With HSE06 on r²SCAN geometries, we obtain for an O atom (bonded to 1 In and 2 Ga; 2.81 Å from the defect) at an O vacancy holding one H (charge -1; as H on metal; the missing O was bonded to 2 In and 1 Ga; nearest metals In at 1.9 Å, In at 2.5 Å, Ga at 3.1 Å, Ga at 3.7 Å and Ga at 3.8 Å) in InGaZnO4 with an amorphous structure (remark: such values missed their lab check; a learned potential made the glass; it may ionize in a larger cell; metals trap two of the electrons, and in HSE06 such forms are almost never as stable as charge +1; the sign means little, as η is near 1) a C_Q(¹⁷O) of 3.66 MHz.